DFT results

Sc₂SbTe(10-14) surface (space group R-3m) by r2SCAN meta-GGA => Ead (intact NH₃, r2SCAN) -1.08 eV